When the (010) surface plane of orthorhombic N<sub>5</sub>Ti<sub>2</sub>Zr<sub>3</sub> [Immm] (d<sub>slab</sub> = 4.4 Å) is calculated with r2SCAN+D3(BJ)+SOC, the work function is 2.7 eV.
When In at the Sn position (In<sub>Sn</sub>) in orthorhombic O<sub>4</sub>SnSr<sub>2</sub> [Cmce] (1 out of 4) is calculated with r2SCAN, the cell length a is 5.737 Å, the b is 12.51 Å, the cell length c is 5.860 Å, the average distance from the impurity site to the 6 nearest atoms is 2.118 Å and the relative change in volume per atom is 1.089 %.
We ran mTASK on a sheet of BiTeSe4 [P2/m] (2 layers) and found that its work function is 5.7 eV.
When Mg at the Pd position (Mg<sub>Pd</sub>) in tetragonal PdTa [P4/nmm] (1 out of 16) is calculated with r2SCAN, the substitution energy E<sub>sub</sub> is 1.5 eV.
We ran PET-OMAD-S (machine-learned potential) on Cd at the Au position (Cd<sub>Au</sub>) in rhombohedral AuBaMg<sub>2</sub> [R3m] (1 out of 8) and found that its substitution energy E<sub>sub</sub> is 1.0 eV.
We ran LDA on the (110) surface plane of cubic PuTe [Fm-3m] (d<sub>slab</sub> = 10.9 Å) and found that its work function is 3.3 eV.
We ran r2SCAN on the (100) surface plane of tetragonal Cl<sub>4</sub>Th [I4<sub>1</sub>/a] (d<sub>slab</sub> = 12.9 Å) and found that its surface energy γ is 0.2 J m⁻².
When the (100) surface plane of monoclinic AlAsB<sub>2</sub>P<sub>2</sub> [C2] (d<sub>slab</sub> = 15.4 Å) is calculated with r2SCAN, the electron affinity (EA) is 4.3 eV.
We ran vdW-DF-cx on a (100) film of BaAl2S4 (about 8 Å thick (on the ordered crystal's own axes), with Te for the outermost S) and found that its E<sub>vac</sub> − E<sub>VBM</sub> is 5.8 eV.
We ran HISS on monoclinic CoMg<sub>2</sub>RhSb<sub>2</sub> [C2/c] and found that its N(E) within ~0.4 eV of E<sub>F</sub> is 0.220 states/eV per atom, its spin polarization near the Fermi level is -5.14 % and its highest spin moment of any atom is 1.864 μB.
When a neutral O vacancy (V<sub>O</sub>) (site 2 of 5) in trigonal AsBO<sub>5</sub>Pb [P3<sub>1</sub>] (cell size N<sub>atoms</sub> = 24) is calculated with HSE06, the theoretical largest energy gap near the Fermi level is 4.097 eV and the theoretical occupied-unoccupied gap is 4.097 eV.
When tetragonal O<sub>4</sub>Pb<sub>2</sub>V [I4/mmm] is calculated with PBEsol, the magnetization M is 0.1 μB per atom.
We ran PBEsol on the (001) surface plane of layered perovskite O<sub>4</sub>Sr<sub>2</sub>Ti (d<sub>slab</sub> = 12.5 Å) and found that its mean nearest-neighbor separation is 2.121 Å, its extent of the slab's atomic coordinates along the surface normal is 10.21 Å and its minimum atomic pair distance r<sub>min</sub> is 1.938 Å.
When In4Al4P7As [Pm] is calculated with DD-r2SCANH+SOC, the theoretical largest energy gap near the Fermi level is 2.087 eV and the theoretical occupied-unoccupied gap is 2.087 eV.
We ran PBEsol on the (11-20) surface of ZnGa4As4S [R3m] (4.0 Å film) and found that its surface energy γ is 0.5 J m⁻².
We ran vdW-DF3-opt2 on the (110) surface of Pt2Pd3Cu [P4/mmm] (7.8 Å film) (remark: doubtful: it includes the strain energy of another functional's geometry) and found that its surface energy γ is 2.0 J m⁻².
When a neutral S vacancy (V<sub>S</sub>) in cubic Pd<sub>3</sub>S<sub>2</sub>Sb<sub>2</sub> [I2<sub>1</sub>3] (28-atom cell, chemical potentials of the pure elements) is calculated with PET-OMAD-S (machine-learned potential), the ΔE<sub>f</sub> is 1.1 eV.
When trigonal CuPdSn<sub>2</sub> [P-3m1] is calculated with MACE-MPA-0 (machine-learned potential), the heat of formation is -0.3 eV atom⁻¹.
When the (100) surface plane of monoclinic BiTe<sub>2</sub>Y<sub>3</sub> [C2/m] (d<sub>slab</sub> = 12.3 Å) is calculated with r2SCAN, the work function is 3.2 eV.
When neutral Sc on the Ge site (Sc<sub>Ge</sub>) in orthorhombic Fe<sub>4</sub>Ge<sub>2</sub>Sc<sub>3</sub>Si<sub>2</sub> [Immm] (cell size N<sub>atoms</sub> = 33) is calculated with vdW-DF2 (remark: not the ground state), the N(E) within ~0.4 eV of E<sub>F</sub> is 0.922 states/eV per atom, the spin polarization near the Fermi level is -30.95 %, the total spin magnetic moment of the cell is 15.91 μB and the highest spin moment of any atom is 1.591 μB.
When the (110) surface of NiSn6Bi [C2/m] (17.1 Å film) is calculated with PBEsol, the N(E) within ~0.2 eV of E<sub>F</sub> is 0.453 states/eV per atom.
When monoclinic SSc<sub>3</sub>SeTe [C2/c] is calculated with PET-OMAD-S (machine-learned potential), the heat of formation is -1.6 eV atom⁻¹.
We ran r2SCAN on Au at the Ru position (Au<sub>Ru</sub>) (4-fold site) in hexagonal As<sub>4</sub>MgRu<sub>6</sub> [P-6m2] (1 out of 18) and found that its N(E) within ~0.4 eV of E<sub>F</sub> is 0.541 states/eV per atom.
When the (100) surface plane of tetragonal GeHgK<sub>2</sub>Se<sub>4</sub> [I-42m] (d<sub>slab</sub> = 15.9 Å) is calculated with r2SCAN+SOC, the E<sub>vac</sub> − E<sub>VBM</sub> is 5.7 eV.